Calculated properties

compound; space group; method; density ρ [g/cm³]; decomposition energy (negative if stable) [meV atom⁻¹]
Cr2F10Xe; P-1; r²SCAN+U+rVV10; 3.75; 3
CoF7Li4; F-43m; r²SCAN+U; 2.61; 42